First-principles data

Within PBEsol on r2SCAN geometries, dissolved Zr in Mo3Al (space group Pm-3n) (rich limits set by the pure elements or spontaneous vacancies, ignoring other compounds) (remark: the same calculation in r2SCAN missed its lab check; this route is in doubt) is found to have an activation energy for Mo-vacancy-mediated diffusion at equilibrium under Mo-rich conditions, referenced to the most stable site of 6.65 eV and an equilibrium activation energy for diffusion by the Mo vacancy mechanism, relative to its most stable site (Al-rich limit) of 6.33 eV.